{"compound": "NiRuSe4", "space_group": "P21/c", "system": "at 600 K", "method": "r2SCAN meta-GGA", "median free path (heat carriers) [nm]": 16, "median speed (heat carriers) [km/s]": 2.6, "median lifetime (heat carriers) [ps]": 6.6}
{"compound": "O₈PtS₂", "space_group": "No. 12", "system": "temp. 300 K", "method": "r2SCAN+rVV10", "median free path (heat carriers) [nm]": 19, "median speed (heat carriers) [km/s]": 2.6, "median lifetime (heat carriers) [ps]": 6.4}